Calculated properties

Compound  Functional  Remark  Result
gas-phase reaction ZrH(OMe)3 → Zr(OMe)3 + H  CCSD(T)//PBE0-D3(BJ)  not checked against measurements  ΔH_diss(298 K) of the bond 311.9 kJ/mol
the gas-phase reaction MoH6 → MoH5 + H  ωB97M(2)//PBE0-D3(BJ)  not checked against measurements  ΔH_diss(298 K) of the bond 263.5 kJ/mol
the gas-phase reaction YCl2(NEt2) → YCl2 + NEt2  ωB97M(2)//PBE0-D3(BJ)  not checked against measurements  ΔH_diss(298 K) of the bond 368.2 kJ/mol
gas-phase reaction SbCl3(CO) → SbCl3 + CO  ωB97M(2)//PBE0-D3(BJ)  not checked against measurements; a ligand is only loosely held  ΔH_diss(298 K) of the bond 7.2 kJ/mol
gas-phase reaction SnCl3(NEt2) → SnCl2(NEt2) + Cl  CCSD(T)//PBE0-D3(BJ)  -  ΔH_diss(298 K) of the bond 324.2 kJ/mol
the gas-phase reaction Ti(NMe2)4(NMe3) → Ti(NMe2)4 + NMe3  ωB97M-V//PBE0-D3(BJ)  not checked against measurements; a ligand is only loosely held  ΔH_diss(298 K) of the bond 18.3 kJ/mol; ΔG_rxn at 298 K and 1 bar -26 kJ/mol; ΔG_rxn at 500 K and 1 bar -59 kJ/mol; ΔG_rxn at 700 K and 1 bar -93 kJ/mol
gas-phase reaction AlMe2(NEt2) → AlMe2 + NEt2  CCSD(T)//PBE0-D3(BJ)  not checked against measurements  ΔH_diss(298 K) of the bond 398.8 kJ/mol
gas-phase reaction SbCl2(NMe2) → SbCl2 + NMe2  ωB97M(2)//PBE0-D3(BJ)  not checked against measurements  ΔH_diss(298 K) of the bond 245.1 kJ/mol
the gas-phase reaction Zr(NH2)(NMe2)3 → Zr(NH2)(NMe2)2 + NMe2  ωB97M(2)//PBE0-D3(BJ)  not checked against measurements  ΔH_diss(298 K) of the bond 366.3 kJ/mol
the gas-phase reaction Hf(NH2)(OMe)3 → Hf(NH2)(OMe)2 + OMe  CCSD(T)//PBE0-D3(BJ)  not checked against measurements  ΔH_diss(298 K) of the bond 496.4 kJ/mol
gas-phase reaction AlH2(NMe2) → AlH2 + NMe2  CCSD(T)//PBE0-D3(BJ)  not checked against measurements  ΔH_diss(298 K) of the bond 403.7 kJ/mol
the gas-phase reaction SiCl3(StBu) → SiCl3 + StBu  ωB97M(2)//PBE0-D3(BJ)  not checked against measurements  ΔH_diss(298 K) of the bond 368.6 kJ/mol
gas-phase reaction TiCl(OH)3 → Ti(OH)3 + Cl  ωB97M-V//PBE0-D3(BJ)  -  ΔH_diss(298 K) of the bond 396.1 kJ/mol; ΔG_rxn at 298 K and 1 bar 356 kJ/mol; ΔG_rxn at 500 K and 1 bar 328 kJ/mol; ΔG_rxn at 700 K and 1 bar 301 kJ/mol
gas-phase reaction SiF4(OMe2) → SiF4 + Me2O  ωB97M(2)//PBE0-D3(BJ)  not checked against measurements; a ligand is only loosely held  ΔH_diss(298 K) of the bond 19.3 kJ/mol
the gas-phase reaction SeH(NMe2) → SeH + NMe2  ωB97M(2)//PBE0-D3(BJ)  not checked against measurements  ΔH_diss(298 K) of the bond 210.8 kJ/mol
gas-phase reaction MgCp(NiPr2) → MgCp + NiPr2  CCSD(T)//PBE0-D3(BJ)  not checked against measurements  ΔH_diss(298 K) of the bond 304.0 kJ/mol
gas-phase reaction Zr(CH2tBu)(NMe2)3 → Zr(NMe2)3 + CH2tBu  r2SCAN-D4//PBE0-D3(BJ)  not checked against measurements  ΔH_diss(298 K) of the bond 267.5 kJ/mol
the gas-phase reaction TeMeCl → TeMe + Cl  r2SCAN-D4//PBE0-D3(BJ)  spin-orbit coupling is treated only roughly  ΔH_diss(298 K) of the bond 258.9 kJ/mol
gas-phase reaction HfF(OMe)3 → Hf(OMe)3 + F  PBE0-D3(BJ)  not checked against measurements  ΔH_diss(298 K) of the bond 646.1 kJ/mol; reaction entropy ΔS_r (298 K, 1 bar) 173 J/(mol K)
gas-phase reaction AlMeCl2 → AlMeCl + Cl  PBE0-D3(BJ)  not checked against measurements  ΔH_diss(298 K) of the bond 483.7 kJ/mol; reaction entropy ΔS_r (298 K, 1 bar) 137 J/(mol K)
the gas-phase reaction Ti(OMe)3(OtBu) → Ti(OMe)3 + OtBu  r2SCAN-D4//PBE0-D3(BJ)  not checked against measurements  ΔH_diss(298 K) of the bond 405.7 kJ/mol
gas-phase reaction ZnHMe → ZnH + Me  ωB97M(2)//PBE0-D3(BJ)  the same calculation in ωB97M-V missed its lab check  ΔH_diss(298 K) of the bond 315.7 kJ/mol
gas-phase reaction Ir(C5Me5)(C2H4)2 → Ir(C2H4)2 + C5Me5  PBE0-D3(BJ)  not checked against measurements  ΔH_diss(298 K) of the bond 351.1 kJ/mol; reaction entropy ΔS_r (298 K, 1 bar) 220 J/(mol K)
gas-phase reaction CH2F2 → CHF2 + H  CCSD(T)//PBE0-D3(BJ)  -  ΔH_diss(298 K) of the bond 425.2 kJ/mol